Computed values

Crystal & Symmetry & Functional & Result \\
\hline
CPbSc$_3$ & Pm$\bar{3}$m, #221 & DFT (r2SCAN) & minimum scandium–carbon bond distance d$_{min}$ 2.27 Å; minimum scandium–lead bond distance d$_{min}$ 3.21 Å \\
Zr2In & C2/m & DFT (r2SCAN) & shortest Zr–Zr distance 3.08 Å; minimum zirconium–indium bond distance d$_{min}$ 3.09 Å \\
ordered Ba$_{0.5}$Ca$_{2.5}$Ag & Immm, #71 & DFT (r2SCAN) & minimum calcium–silver bond distance d$_{min}$ 3.11 Å; minimum barium–silver bond distance d$_{min}$ 4.06 Å \\
CeCd3As3 & Cmcm & r2SCAN+rVV10 & minimum cadmium–arsenic bond distance d$_{min}$ 2.54 Å; minimum cerium–arsenic bond distance d$_{min}$ 3.04 Å \\
Fe$_6$GeV & P4/mmm, #123 & DFT (r2SCAN) & shortest Fe–Fe distance 2.49 Å; minimum vanadium–iron bond distance d$_{min}$ 2.49 Å; minimum iron–germanium bond distance d$_{min}$ 2.51 Å \\
Cl$_6$MnRb$_2$Tl & P$\bar{1}$, #2 & r2SCAN+U+rVV10 & minimum manganese–chlorine bond distance d$_{min}$ 2.42 Å; minimum thallium–chlorine bond distance d$_{min}$ 2.71 Å; minimum rubidium–chlorine bond distance d$_{min}$ 3.27 Å \\
Cm$_2$Br$_3$ & C2/m, #12 & r2SCAN+rVV10 & closest curium–bromine separation 2.91 Å \\
FeGa$_5$Ti & P4/mmm, #123 & DFT (r2SCAN) & minimum iron–gallium bond distance d$_{min}$ 2.42 Å; shortest Ga–Ga distance 2.70 Å; minimum titanium–gallium bond distance d$_{min}$ 2.80 Å \\